First-principles data

trigonal V2W5C2N5 [No. 156], titanium substituting for tungsten (Ti_{W}) (site 3 of 5), 20% Ti by r2SCAN => density of states within about 0.4 eV of the Fermi level 0.431 states/eV per atom
Mg2Ni3Si [R-3m] by r2SCAN+rVV10 => density of states within about 0.4 eV of the Fermi level 0.413 states/eV per atom
monoclinic HfZr6N7 [No. 12] by TM => density of states within about 0.4 eV of the Fermi level 0.316 states/eV per atom
monoclinic PdCoNiAuIn6 [No. 6] by BEEF-vdW => density of states within about 0.4 eV of the Fermi level 0.393 states/eV per atom
TaSnPtS6, sheet by PBEsol => density of states within about 0.4 eV of the Fermi level 0.314 states/eV per atom
trigonal Sc3CoAl3Sn2 [No. 157], cadmium substituting for aluminum (CdAl), 1 in 9 by r2SCAN => density of states within about 0.4 eV of the Fermi level 0.362 states/eV per atom
NbPtPd4 [Cmmm], neutral Pt-on-Nb antisite, 36-atom cell by r2SCAN+D3(BJ)-ATM (remark: doubtful: the average over energy may be far from the value at the Fermi level itself, and can even change the other way) => density of states within about 0.4 eV of the Fermi level 0.704 states/eV per atom
orthorhombic Y2PdCu3Ga4 [No. 21], zinc substituting for gallium (ZnGa) (site 3 of 3), 1 in 12 by r2SCAN+D3(BJ)-ATM+SOC => density of states within about 0.4 eV of the Fermi level 0.463 states/eV per atom